At the r2SCAN level, CrTa₁₂O₃₃ in #5 shows a B0 of 191 GPa. According to r2SCAN+rVV10, Y4PI5 in C2/m has a B0 of 33 GPa. At the r2SCAN level, YCu₂ScS₄ in #6 shows a B0 of 84 GPa. According to r2SCAN, Lu₃AlC₃ in #62 has a B0 of 133 GPa. At the r2SCAN level, CaAg9Au17 in Imm2 shows a B0 of 125 GPa. According to r2SCAN, Rb₂CdO₂ in #60 has a B0 of 43 GPa. At the r2SCAN level, Co3Ni2Al4Si2 in Immm shows a B0 of 178 GPa. At the r2SCAN level, La₃Si₆N₁₁ in #100 shows a B0 of 163 GPa. At the r2SCAN level, KPa₂ZrP₄ in #166 shows a B0 of 75 GPa. At the r2SCAN level, HfRu₈Si₇ in #146 shows a B0 of 215 GPa. At the r2SCAN level, PaAlC₂ in #156 shows a B0 of 166 GPa. At the r2SCAN+U+rVV10 level, beta-V2O5 in P21/m shows a B0 of 66 GPa. In experiments on V2O5 (Pmmn), the bulk modulus is 50 GPa.